Computed values

Calculations on NaLiInGaS4 in I-4 with GGA-PBEsol (remark: doubtful: the cell and its end members may not have kept one structure) yield an energy of mixing from Li2InGaS4 and Na2InGaS4 in the I-4 structure of 25.41 meV/atom.